Simulation summary

Formula, Symmetry, System, Functional, Density of electronic states g(E) within roughly 0.4 eV on either side of the Fermi level [states/eV per atom]
lithium lanthanum germanide (LiLaGe2), Pnma, "neutral v_{La}, 32 atoms per supercell", r2SCAN+rVV10+SOC, 0.222